Calculated properties

r²SCAN run on HfMoTc2 in Fm-3m, #225 finished: width of the spectral range with hyperbolic behavior = 0.00 eV, chroma C* = 1, L* colour parameter = 84.9, a* (CIE 1976 L*a*b*) = 1, CIELAB yellow-blue coordinate b* = 1, smallest eigenvalue of the plasma frequency tensor = 3.86 eV
r²SCAN run on Pb2Lu2O7 in Fd-3m, #227 finished: net magnetization = 0.00 μ_B/atom
Boltzmann equation in r²SCAN+U run on VO (vanadium monoxide) in Pmmn, #59 finished: wave-like tunneling fraction of the lattice thermal conductivity at 300 K from the Boltzmann transport equation with r2SCAN+U = 0.17 %, average frequency-normalised phonon broadening at 300 K from r2SCAN+U Boltzmann transport calculations = 0.53 %
r²SCAN run on Zr3MnOs2 in P-3m1, #164 finished: shear modulus G = 62 GPa, modulus of elasticity = 165 GPa